Simulation summary

r²SCAN predicts that Ti substituting for Sc in YScRhNi [F-43m] (1 in 8) has a density of states within about 0.4 eV of the Fermi level of 0.628 states/eV per atom.
PET-MAD-S 1.6 (machine-learned potential) predicts that a neutral P-on-As antisite (site 1 of 2) in Sc6As3PS2 [C2/m] (36-atom cell, from the pure elements) has a formation energy of -0.2 eV.
N12 predicts that the neutral Vac_Si defect in RuCeSiH [No. 129] (simulation box of 32 atoms) has a net spin moment of the cell of 5.642 μB and a largest spin moment on one atom of 0.777 μB.
r2SCAN+D4 predicts that the Bi2UO6(11-20) surface [No. 164] (slab thickness = 5.8 Å) (remark: doubtful: it includes the strain energy of another functional's geometry) has a surface energy of 0.6 J/m2.
r²SCAN predicts that Cs4H2FBr [No. 47] has a volume of 36 Å³/atom.
r2SCAN+rVV10 predicts that Al substituting for Ga in Y5Ru2Ga [Fmmm] (1 in 4) has a density of states within about 0.4 eV of the Fermi level of 0.717 states/eV per atom.
GGA-PBEsol predicts that the (100) surface of Ca4BiTe2I [I4/mmm] (12.7 Å film) has a surface energy of 0.3 J/m2.
WC gives the neutral Vac_Y defect (8-fold site) in Zn2PtY3 [No. 164] (36-atom supercell, referenced to the pure elements) (remark: doubtful: it includes the strain energy of another functional's geometry) a formation energy of 2.6 eV.
rMS-RPBEl gives AlFe2 [No. 139] a magnetic moment of 1.6 μB/atom.
GGA-PBEsol gives the (010) surface of Sn6AsTe3S2 [C2/m] (19.1 Å film) a surface energy of 0.3 J/m2.
r²SCAN predicts that the neutral Vac_Se defect in ZnCd2S2Se [No. 156] (simulation box of 24 atoms) has a mean outward shift of the defect site's first shell of neighbours of -0.303 Å and a largest shift of a host atom of 0.554 Å.
r²SCAN predicts that the (10-10) surface of TiNiSi [P-62m] (10.5 Å film) has a work function of 3.6 eV.
DFT-LDA predicts that the MgCa4Te5(11-20) surface [No. 166] (slab thickness = 8.8 Å) (remark: doubtful: it includes the strain energy of another functional's geometry) has a surface energy of 0.7 J/m2.
TM gives the Al_In defect (site 1 of 2) in SnIn2S5 [No. 1] (1/8 substitution) (remark: doubtful: it includes the strain energy of another functional's geometry) a substitution energy of -1.2 eV.
DFT-LDA predicts that a (10-11)-oriented film of Sn4Pd2Ir (thickness: approx. 11 Å, indexing: ordered cell) has a work function of 4.5 eV.
HSE predicts that In2Sr6NF [No. 225] (remark: doubtful) has a density of states within about 0.4 eV of the Fermi level of 0.522 states/eV per atom.
r²SCAN predicts that the Ti_Hf defect in HfCrCN [No. 123] (1/8 substitution) has a lattice constant a of 3.147 Å, a lattice constant c of 4.329 Å, a mean distance from the doped site to its 6 nearest neighbours of 2.157 Å and a change in volume per atom of -1.663 %.
r²SCAN gives Cs2MgSnS4 [I-42m] an elastic constant C44 of 9.79 GPa, a Poisson's ratio (Hill average) of 0.270, a longitudinal speed of sound in a polycrystal of 3.366 km/s, a transverse speed of sound in a polycrystal of 1.891 km/s and an elastic Debye temperature of 201.1 K.
GGA-PBEsol gives the (10-10) surface of TeO3 [R-3c] (5.7 Å film) a surface energy of 1.2 J/m2.
PBEsol+U gives a neutral Pb interstitial in PbPoMnO6 [P312] (27-atom cell) a calculated widest gap near the Fermi level of 0.255 eV and a calculated gap between filled and empty levels of 0.000 eV.
r2SCAN+D3(BJ) predicts that the BeCsCl3(110) surface [No. 12] (slab thickness = 20.9 Å) has an ionization potential of 6.8 eV.
GGA-PBEsol gives Ni2Sc3Mg [No. 123] (remark: without LO-TO splitting) a highest zone-center phonon of 273 cm-1.
GGA-PBEsol predicts that HgCu2SiS4 [No. 121] has a formation energy of -0.4 eV/atom.
HSE predicts that Ni3PtFe3Mn [No. 8] (remark: not the ground state) has a density of states within about 0.4 eV of the Fermi level of 0.360 states/eV per atom, a spin polarisation near the Fermi level of -45.64 % and a largest spin moment on one atom of 3.868 μB.
r²SCAN predicts that IrSbP [No. 14] has an electron effective mass of 1.42 m_e.
HSE predicts that MgNa3HP2O8 [No. 2] has a lattice constant a of 5.171 Å, a lattice constant b of 5.220 Å and a lattice constant c of 6.833 Å.
GGA-PBEsol predicts that the Hf_Ti defect in Ni2TiSi6 [No. 164] (1/4 substitution) has a density of states within about 0.4 eV of the Fermi level of 0.382 states/eV per atom.
HSE gives the Na_In defect in InTe-II (1/16 substitution) a density of states within about 0.4 eV of the Fermi level of 0.363 states/eV per atom.
OFR2 predicts that Ni4Ta5P4 [No. 2] has a density of states within about 0.4 eV of the Fermi level of 0.402 states/eV per atom.
OFR2 gives Sn2HgBi2 [P4/mbm] a density of states within about 0.2 eV of the Fermi level of 0.467 states/eV per atom.
SOGGA predicts that the WNb(010) surface [No. 38] (slab thickness = 9.6 Å) has a work function of 4.1 eV.
HISS predicts that the Zn6S5Te(100) surface [No. 5] (slab thickness = 11.6 Å) has an electron affinity of 3.2 eV.